compound; space group; case; method; remark; result
amorphous GaZnO_x (Ga/Zn = 1/1); -; "O atom (bonded to 2 Ga and 1 Zn; 2.68 Å from the defect) at an O vacancy (charge 0; the missing O was bonded to 3 Ga; nearest metals Ga at 1.5 Å, Ga at 1.9 Å, Ga at 2.1 Å, Zn at 3.2 Å and Zn at 3.6 Å)"; r2SCAN; "such values missed their lab check; a learned potential made the glass; includes a lasting rearrangement of the glass"; "nuclear quadrupole coupling constant C_Q of ¹⁷O 6.12 MHz; EFG tensor asymmetry 0.59"
isolated Al adatom on Au(111) under 3% biaxial compressive strain; -; -; transition-state theory on PBEsol with r²SCAN+rVV10's prefactor; not checked against measurements; "hopping rate per path in the easiest direction at 25 °C 5.2e+10 s⁻¹; hopping rate per path in the easiest direction at 100 °C 1.2e+11 s⁻¹"
amorphous InZnO_x (In/Zn = 2/1); -; "Zn atom (bonded to 4 O; 3.38 Å from the defect) at interstitial H (charge -1; as a hydroxyl; nearest metals In at 2.2 Å, In at 2.5 Å, Zn at 2.5 Å, In at 2.9 Å and Zn at 3.2 Å)"; LAK on r²SCAN geometries; "such values missed their lab check; a learned potential made the glass; it may ionize in a larger cell; metals trap two of the electrons, and in HSE06 such forms are almost never as stable as charge +1"; ⁶⁷Zn quadrupolar coupling constant C_Q 21.8 MHz
reaction Al(hfac)Cl2* → Al(hfac)Cl* + Cl* on Al/Cu-terminated η2-CuAl(001) (axes b < c < a); -; hfac: hexafluoroacetylacetonate; r²SCAN+rVV10//rev-vdW-DF2; the same calculation in rev-vdW-DF2 missed its lab check; "Ea from the adsorbed reactant 0.10 eV; ETS relative to the gas-phase reactant -3.25 eV"
N-on-O substitutional defect near the amorphous Al2O3/amorphous InGaZnO4 heterointerface; -; 0.4 Å from interface 2 in a-Al2O3, coordinated by 2 Al and 2 In; HSE06; "one site in one model; a metastable level; includes a wider rearrangement of the stack; this method missed its lab check; includes rebonding"; ΔQ = (Σ mi ΔR_i²)^½ between charge states +1 and 0 21.7 amu^½ Å
monoclinic ZrO2; P21/c; N on O's site next to Nb on Zr's site, charge +1, spin 1/2, on the O site with 3 Zr at a mean 2.09 Å, about C1 symmetry, nucleus: Nb with 6 O at 1.91 to 2.23 Å and 1 N at 2.02 Å, part of the defect, 2.02 Å from the atom with the most spin; PBEsol on HSE06 geometries; this charge is never the stable one; Voronoi atomic spin population ρ -0.017 electrons
SiO2/4H-SiC (polar faces); -; "C atom (bonded to 1 N at 1.58 Å and 3 Si at 1.90 to 2.04 Å; bonded to the added N; 1.3 Å into the 4H-SiC from the interface at the Si face (0001) of 4H-SiC) at a Si dangling bond (backed by three C) with N in place of the Si (charge 0; 1.1 Å into the 4H-SiC from the interface at the Si face (0001) of 4H-SiC) in a stack"; r²SCAN ΔSCF on HSE06 geometries; "atoms' shifts narrowly missed their lab check; one small model of the interface"; C 1s core-level shift relative to the mean binding energy inside defect-free 4H-SiC 1.48 eV
gas-phase dissociation SnMe3(NiPr2)⁻ → SnMe2(NiPr2) + CH3⁻; -; -; ωB97M-V//ωB97X-D3(BJ); "not checked against measurements; the ion is at best metastable"; energy of dissociation at 0 K 2.24 eV